Calculations on an I_{C} center in beta-silicon carbide (charge +3, no free-carrier scattering, 1e20 defects/cm³, 300 K, relaxation-time approximation) with HSE06 (partly with r²SCAN force constants) + T-matrix and Boltzmann transport (remark: the same calculation in r2SCAN missed its lab check on dopants that give free carriers; the defect's scattering is probably a little low; may not be converged in the phonon mesh; from a small supercell, whose images affect the defect strongly) yield a ν at 50% cumulative κL of 2.1 THz and a phonon MFP Λ at κ_cum/κL = 50% of 1100 nm.